DFT results

r²SCAN+rVV10 predicts that NbVO4F2 (space group P-1) (no spin) has an energy of formation of -2.9 eV per atom.